| compound | space group | case | theory | result |
|---|---|---|---|---|
| SnGe2 | Cm | Sb_Sn defect (next to 1 Ge and 3 Sn), 1 of 12 replaced | BEEF-vdW | density of states within about 0.4 eV of the Fermi level 0.201 states/eV per atom |
| ordered Hf1.5Ti1.5MoN4 | P2/m | - | DFT-LDA | density of states within about 0.4 eV of the Fermi level 0.486 states/eV per atom |
| In6GaTe6Se | Cm | - | mBEEF | density of states within about 0.4 eV of the Fermi level 0.416 states/eV per atom |
| AlB2-type YB2 | P6/mmm | Sb substituting for Y, 1 in 18 | r²SCAN | density of states within about 0.4 eV of the Fermi level 0.265 states/eV per atom |
| Ca2Mg3Y | P4/mmm | Cd_Mg defect (14-fold site), 1 of 12 replaced | r²SCAN | density of states within about 0.4 eV of the Fermi level 0.837 states/eV per atom |
| Ba4CaTa3O12 | Im-3m | - | GGA-PBEsol | density of states within about 0.4 eV of the Fermi level 0.234 states/eV per atom; shear modulus (Hill average) 85.40 GPa; Young's modulus (Hill average) 216.5 GPa; elastic constant C11 303.1 GPa; elastic constant C12 81.40 GPa; elastic constant C44 71.66 GPa |
| Pt3In8Ga | Pm-3m | - | rSCAN | density of states within about 0.4 eV of the Fermi level 0.322 states/eV per atom |
| Zr7P4 | P-1 | S_P defect (site 4 of 4), 1 of 16 replaced | HSE | density of states within about 0.4 eV of the Fermi level 0.464 states/eV per atom |
| Cd3SnS2Te2 | Pmm2 | - | HSE | density of states within about 0.4 eV of the Fermi level 0.105 states/eV per atom |
| La2Ir4CuP3 | P-4m2 | As_P defect (5-fold site), 1 of 9 replaced | GGA-PBEsol | density of states within about 0.4 eV of the Fermi level 0.424 states/eV per atom |
| NbMo11Al4 | I-42m | - | r2SCAN+SOC | density of states within about 0.4 eV of the Fermi level 0.395 states/eV per atom |
| PtZn2Al | P63/mmc | neutral Pt_Zn defect, 32-atom host supercell | HISS | density of states within about 0.4 eV of the Fermi level 0.206 states/eV per atom |